Simulation summary

hexagonal CaCoOS in P63mc, #186; r²SCAN and HSE06; strongest infrared line 372 cm-1; strongest infrared line's intensity 694 km/mol; total infrared intensity 1839 km/mol; highest polar longitudinal frequency 658 cm-1
monoclinic SrAgF5 in C2/c, #15; r²SCAN and HSE06; strongest infrared line 475 cm-1; strongest infrared line's intensity 662 km/mol; total infrared intensity 2190 km/mol; highest polar longitudinal frequency 579 cm-1
cinnabar-type mercury telluride; r²SCAN+rVV10 and r²SCAN; strongest infrared line 66 cm-1; strongest infrared line's intensity 64.3 km/mol; total infrared intensity 257 km/mol; highest polar longitudinal frequency 176 cm-1 [experiment: HgTe (F-43m): zone-centre LO phonon = 138 cm⁻¹ (300 K)]
trigonal Na2UF6 in P-3, #147; r²SCAN+U and HSE06; strongest infrared line 360 cm-1; strongest infrared line's intensity 330 km/mol; total infrared intensity 2246 km/mol; highest polar longitudinal frequency 513 cm-1